DFT-r2SCAN gives LaMg2In (space group F-43m) an interband ε2 at 3 eV of 11 and an interband ε2 at 5 eV of 4.7. DFT-r2SCAN predicts that Ba2InSi (space group Amm2) has a second-order elastic constant C11 of 62.7 GPa, a second-order elastic constant C12 of 16.9 GPa, a second-order elastic constant C13 of 13.6 GPa, a second-order elastic constant C22 of 56.5 GPa, a second-order elastic constant C23 of 20.0 GPa and a second-order elastic constant C33 of 43.4 GPa. DFT-r2SCAN gives HfTa2Cr8Al (space group P3m1) an interband ε2 at 3 eV of 23 and an interband ε2 at 5 eV of 10. r2SCAN+rVV10 predicts that C12H8B2Br2O2 (space group P21/c) has a b-axis electron effective mass of 1.9 m_0 and an a-axis electron effective mass of 4.2 m_0. DFT-r2SCAN predicts that MgGaRhO4 (space group P4122) has a cell volume per atom of 10.7 A^3/atom. r2SCAN + spin-orbit coupling predicts that C9H7N3 (space group P-1) has a spin splitting of the valence band of 0.00 meV, a valence-band spin-splitting constant of 0.00 eV Å, a spin splitting of the conduction band of 0.00 meV and a SOC-induced spin-splitting parameter α (conduction band) of 0.00 eV Å. DFT-r2SCAN gives Yb2MgReO6 (space group P21/c) a Js of 0.10 T and a Fermi-level spin polarization of 100 %. DFT-r2SCAN gives iridium-193 Mössbauer spectra of ZrIrAl5 (space group P4/mmm) an Ir IS vs. Ir metal of 0.65 mm/s. DFT-r2SCAN predicts that La8AuAl2 (space group C2/m) has a lanthanum 5d density of states at the Fermi energy per eV per lanthanum atom of 0.83, a lanthanum 4f density of states at the Fermi energy per eV per lanthanum atom of 0.10, a gold 5d density of states at the Fermi energy per eV per gold atom of 0.081 and an aluminum 3p density of states at the Fermi energy per eV per aluminum atom of 0.26. DFT-r2SCAN predicts that W2AlSi (space group P4mm) has a L* value of 76, a CIE a* of 1, a CIELAB b* (+ yellow, − blue) of -1 and a CIELAB chroma of 2. DFT-r2SCAN predicts that ScTi2Ru3 (space group P4/mmm) has an E_form of -0.77 eV/atom. r2SCAN+U+rVV10 gives CsCoSbCl6 (space group P312) a cell volume per atom of 32.6 A^3/atom. r2SCAN+U gives Hg3UTe2Br6 (space group C2/m) an electric field gradient Vzz at Te of -35.2 ×10²¹ V/m² and an electric field gradient asymmetry η at the tellurium nucleus of 0.49. DFT-r2SCAN gives Hf4AgIn (space group Cmmm) a spectral position of the reflectivity minimum of 520 nm and a reflectance at the dip of 49 %. DFT-r2SCAN predicts that SrMg2Cu2Sn2 (space group R-3m) has a second-order elastic constant C11 of 118 GPa, a second-order elastic constant C12 of 20.7 GPa, a second-order elastic constant C13 of 11.7 GPa, a second-order elastic constant C33 of 81.3 GPa, a second-order elastic constant C44 of 28.7 GPa and a second-order elastic constant C14 of 13.1 GPa. DFT-r2SCAN gives silver tetracyanoaurate (space group P2/c) an electron DOS mass mde of 2.2 m_0, an electron effective density of states (Nc) at 300 K of 8.3e+19 per cm³, an energy difference between the first and second conduction bands of 0.00 eV, a hole mass of 7.8 m_0, a m*_DOS,h of 6.3 m_0 and an effective valence band density of states (300 K) of 4e+20 per cm³.